First-principles data

1. α-Ta5Si3: DFT (r2SCAN) current spin polarisation (positive for majority spin) 0.00 %, lowest Drude plasma frequency in any crystal direction 3.91 eV, highest Drude plasma frequency along any direction 4.02 eV, ρ × λ 17.7 10⁻¹⁶ Ω m², (ρλ)_min (best transport axis) 16.9 10⁻¹⁶ Ω m², ρλ along the worst axis 18.1 10⁻¹⁶ Ω m²
2. NiCuSi4 in P4/mmm, spin-orbit: if heavy: linear response in r2SCAN EPC constant λ 0.62
3. monoclinic LiMg6Ga2AlTe9 in Cm, gap: HSE06, wavelength: 589, thickness: 500: r2SCAN+rVV10 theoretical Kane energy E_P of the lowest direct interband transition 0.53 eV
4. trigonal CsHf3Bi4Sb in P3m1: DFT (r2SCAN) elastic shear modulus 12 GPa, Young's modulus 31 GPa
5. tetragonal TlAl3As4 in I-42m: r2SCAN+rVV10 heat of formation -0.42 eV per atom
6. monoclinic CsIr5S8 in C2/m: DFT (r2SCAN) bulk modulus B_0 87 GPa
7. orthorhombic OsS2 in Pnnm: hybrid DFT (HSE06) HSE06 maximum zone-center phonon frequency without the non-analytical term correction 517 1/cm, maximum IR mode intensity calculated with HSE06 362 km/mol per formula unit, HSE06 total integrated infrared absorption intensity per unit volume 22.12 km/mol per Å³, strongest IR line intensity normalized to the sum of all IR intensities, calculated with HSE06 36 %
8. wurtzite CdTe in P63mc, temperature: 300: DFT (r2SCAN) r2SCAN Boltzmann-transport lattice thermal conductivity κ_l along the best-conducting direction at room temperature 5.09 W/m·K, mean κ_lat at room temperature with no phonon–isotope scattering (r2SCAN phonon BTE) 4.83 W/m·K, 4-phonon to total scattering rate ratio for heat-carrying modes (phonon BTE, r2SCAN, 300 K) 30.6 %, phonon mean-free-path at a normalised accumulated thermal conductivity of 0.5 at room temperature (Peierls–Boltzmann equation, r²SCAN) 112.7 nm, lattice thermal conductivity along the a axis at room temperature from the Boltzmann transport equation with r2SCAN 4.61 W/m·K, lattice contribution to the thermal conductivity along b at room temperature (Boltzmann transport, r2SCAN meta-GGA) 4.61 W/m·K; vs measured: CdTe (F-43m): thermal conductivity = 6.3 W/(m K)